Simulation summary

Formula; Symmetry; Case; Functional; Density of states within about 0.4 eV of the Fermi level [states/eV per atom]
C15 Cr₂Ti; -; -; WC; 0.677
MgRuAs; P-62m; neutral Ru vacancy, 54-atom cell; LDA; 0.516
rhombohedral AuCoRh₂La₆; R3, No. 146; Pt atom occupying a Rh lattice site (next to 1 Au and 6 La), 1-in-8 replacement; r²SCAN+SOC; 0.829
trigonal Pt₃TiSi₆; P3m1, No. 156; -; HSE06; 0.295
hexagonal Al₃IrHf₂; P6₃/mmc, No. 194; -; LDA; 0.828
InN; I4/mmm; neutral In vacancy, under -2.4% of biaxial strain in the (001) plane, 32-atom cell; LDA; 0.425
PtIn2; Fm-3m; -; HSE06; 0.325
orthorhombic Ru₂ScAs₂; Fmmm, No. 69; -; r2SCAN; 0.411